Calculated properties

Q: What does r2SCAN+U give for beta-VBaSi2O7?
A: The ΔE to next VB (same spin) is 1.72 eV.

Q: What does DFT-r2SCAN give for rhombohedral TcSnF6 [R-3]?
A: The ΔE to next VB (same spin) is 0.21 eV.